Simulation summary

Within PBEsol+DMFT, tetragonal Co8Cr in I4/mmm is found to have a largest lasting moment of a d shell in the paramagnet of 0.613 μB and a largest instantaneous moment of a d shell of 2.289 μB.